First-principles data

At the GGA-PBEsol level, LaYNi$_4$Ga$_2$ (No. 187) shows a ΔE$_f$ of -0.53 eV atom⁻¹.

According to PET-OMat-S+D3(BJ) (machine-learned potential), Ga$_2$InB$_3$N$_6$ (No. 189) has a ΔE$_f$ of 0.41 eV atom⁻¹.

At the r2SCAN+rVV10 level, Hf2W2SSe7 (P3m1) (remark: doubtful: it includes the strain energy of another functional's geometry) shows a ΔE$_f$ of -0.92 eV atom⁻¹.

According to GGA-PBEsol, LiZr$_3$O$_6$ (No. 8) has a ΔE$_f$ of -3.16 eV atom⁻¹.

According to LDA, HfZrTiVS8 (P2/m) (remark: doubtful: it includes the strain energy of another functional's geometry) has a ΔE$_f$ of -1.40 eV atom⁻¹.

At the LAK level, VPtAl (No. 194) shows a ΔE$_f$ of -0.77 eV atom⁻¹.

At the GGA-PBEsol level, Ga5AgSeS7 (R3m) shows a ΔE$_f$ of -0.55 eV atom⁻¹.

At the rVV10 level, Ge$_2$CdO$_2$I$_2$ (No. 12) shows a ΔE$_f$ of -1.05 eV atom⁻¹.

According to MACE-MPA-0 (machine-learned potential), CrFe2Ru (I4/mmm) has a ΔE$_f$ of 0.09 eV atom⁻¹.

At the GGA-PBEsol level, TlCdCrF$_6$ (No. 149) shows a ΔE$_f$ of -2.28 eV atom⁻¹.

At the HSE level, MnFeCo$_2$Ni$_6$ (No. 11) (remark: doubtful: it includes the strain energy of another functional's geometry) shows a ΔE$_f$ of -0.14 eV atom⁻¹.

At the SCAN level, ordered In$_{0.6}$Ga$_{0.4}$P (No. 5) (remark: doubtful: it includes the strain energy of another functional's geometry) shows a ΔE$_f$ of -0.37 eV atom⁻¹.

According to SCAN+rVV10, Hf2ZrSe4Te2 (P-3m1) has a ΔE$_f$ of -1.28 eV atom⁻¹.

At the SCAN level, Pd$_2$Si (No. 194) (remark: doubtful: it includes the strain energy of another functional's geometry) shows a ΔE$_f$ of -0.55 eV atom⁻¹. As measured, Pd2Si (P-62m) has a formation enthalpy of -240 kJ/mol (298 K).

At the r²SCAN level, Ca2Au4Zn3Ga (P-4m2) shows a ΔE$_f$ of -0.54 eV atom⁻¹.

According to RPA@r2SCAN, CsCl-type ScAs (Pm-3m) has a ΔE$_f$ of -0.94 eV atom⁻¹. Measurements on ScAs (Fm-3m) find a formation enthalpy of -268 kJ/mol (298 K).